First-principles data

Crystal; Case; Method; Remark; Result
substitutional Cl at the N site in an amorphous HfO₂ stack between TiN(001) electrodes; electrode surface layer at interface 1, local coordination 5×Ti, areal concentration 8.6×10¹³ cm⁻²; HSE06; "one site in one model; not checked against measurements"; defect formation energy at the electrode Fermi level, referenced to Cl₂ and N₂ molecules 1.58 eV
substitutional Si_Ti in the a-Al₂O₃-based stack between TiN(001) electrodes, O excess 5.2 nm⁻²; 1.0 Å from the outermost electrode layer at interface 1, site with 5 N + 1 O nearest neighbours, areal density 8.6×10¹³ cm⁻²; PBEsol; "one site in one model; the defect moves or rebonds away from this site; not checked against measurements"; energy of formation with respect to silicon and hexagonal close-packed titanium, evaluated at the electrode Fermi level 3.01 eV